Computed values

- ordered PbS₀.₂Se₀.₄Te₀.₄ [No. 160]: r2SCAN (remark: without LO-TO splitting) highest zone-center phonon 196 cm⁻¹
- ordered In₀.₂₅Al₀.₅Ga₀.₂₅As₀.₅Sb₀.₅ [No. 6], under biaxial strain of -1.5% in the (010) plane: PET-OMAD-S (machine-learned potential) (remark: without LO-TO splitting) highest zone-center phonon 357 cm⁻¹